Simulation summary

crystal & symmetry & system & theory & remark & result \\
\hline
Pt$_3$RuGe$_2$Si$_2$ & Pm, #6 & - & DFT (PBE) & - & calculated band gap 0.0 eV \\
beta-trisilicon tetranitride & P6$_3$/m, #176 & uniaxially strained by +1.5% along [0001] & DFT (PBE) & - & mean transverse strain -0.269 % \\
titanium molybdenum selenide TiMoSe$_4$ & P$\bar{6}$m2, #187 & uniaxially strained by +1.5% along [0001] & GFN1-xTB (tight binding) & doubtful: it relaxed to a cell whose proportions differ from the given one's by over 8% & density of states within about 0.2 eV of the Fermi level 0.333 states/eV per atom; energy relative to the unstrained cell 0.768 meV/atom; uniaxial stress, positive in tension 0.972 GPa \\
Ti$_6$Mn$_2$BC$_4$ & R$\bar{3}$m, #166 & - & DFT (PBE) & - & largest spin moment on one atom 2.550 μB \\